Computed values

FrMnF3 in Pm-3m, Cr substituting for Mn, 1 in 6; PBEsol; total spin moment m_s of the cell: 1 μB; max. atomic spin moment m_s: 4.250 μB
Mn4SnO8 in C2/m, S substituting for O (site 2 of 3), 1 in 16; optB88-vdW+U (remark: not the ground state); total spin moment m_s of the cell: 32 μB; max. atomic spin moment m_s: 3.916 μB
tetragonal Cu2MnGeSe4 in I-42m, neutral lithium interstitial defect, 32-atom host supercell; HISS; total spin moment m_s of the cell: 19.48 μB; max. atomic spin moment m_s: 4.543 μB
orthorhombic HfTiGe2O8 in Imm2, neutral germanium vacancy defect (site 1 of 2), 24-atom host supercell; PBEsol; total spin moment m_s of the cell: 3.942 μB; max. atomic spin moment m_s: 0.549 μB